Computed values

rVV10 gives Ca2LaSe3 [Immm, #71] (remark: without LO-TO splitting) a highest-frequency Γ mode without LO–TO splitting of 190 cm⁻¹.
WC predicts that ScInS2 [R-3m] (remark: without LO-TO splitting) has a highest-frequency Γ mode without LO–TO splitting of 317 cm⁻¹.